DFT results

Within r2SCAN, Si self-diffusion along the Σ9 (221)[1-10] symmetric tilt grain boundary in diamond-cubic Si (charge 0) (remark: not checked against measurements; not relaxed in its magnetic state; a lower path may exist) is found to have a v_Si migration energy, [11̄0] direction of 0.62 eV and a v_Si migration energy, [114̄] direction of 0.96 eV.